Calculated properties

When the Nb-W-Mo compound NbWMo2 [Pm] is calculated with PET-OMAD-S (machine-learned potential), the min. optical phonon freq. at Γ (imag. as negative) is 142.3 cm⁻¹.
When K3AgCr2O8 (potassium silver chromium oxide) [P-3m1] is calculated with PBE, the min. optical phonon freq. at Γ (imag. as negative) is 14.16 cm⁻¹, the direction-averaged optical dielectric constant is 3.568, the isotropically averaged refractive index n(λ → ∞) is 1.889 and the birefringence Δn (ne − no) is -0.075.
We ran PET-MAD-S 1.6 (machine-learned potential) on BC2As [Pmm2] and found that its min. optical phonon freq. at Γ (imag. as negative) is 359.9 cm⁻¹.
When GaAl2As3 (gallium aluminum arsenide) [I-4m2] (+2% equibiaxial strain in (001)) is calculated with PBE, the min. optical phonon freq. at Γ (imag. as negative) is 80.50 cm⁻¹.
We ran SevenNet-0 (machine-learned potential) on LaSr2NbO6 (lanthanum strontium niobium oxide) [P4/mmm] and found that its min. optical phonon freq. at Γ (imag. as negative) is -279.0 cm⁻¹.
When PbTiO2Te [P4/mmm] is calculated with PBE, the min. optical phonon freq. at Γ (imag. as negative) is -442.4 cm⁻¹.
We ran PBE on TaWN2 [Pmm2] and found that its min. optical phonon freq. at Γ (imag. as negative) is 133.5 cm⁻¹.
When Ga4Se3S [P3m1] is calculated with PBE+D3(BJ), the min. optical phonon freq. at Γ (imag. as negative) is 21.02 cm⁻¹.
We ran PET-OMAD-S (machine-learned potential) on the W-Nb-Rh-Al compound WNbRh3Al7 [P312] and found that its min. optical phonon freq. at Γ (imag. as negative) is 77.40 cm⁻¹.
We ran rVV10 on MnMgCl2Br2 [C2/m] and found that its min. optical phonon freq. at Γ (imag. as negative) is 78.26 cm⁻¹.
We ran PET-OMat-S (machine-learned potential) on the La-Pd-Al compound LaPd2Al3 [P6/mmm] and found that its min. optical phonon freq. at Γ (imag. as negative) is 102.4 cm⁻¹.
We ran rev-vdW-DF2 on cubic WO3 (under uniaxial strain of -2% in the [001] direction) and found that its min. optical phonon freq. at Γ (imag. as negative) is -290.1 cm⁻¹.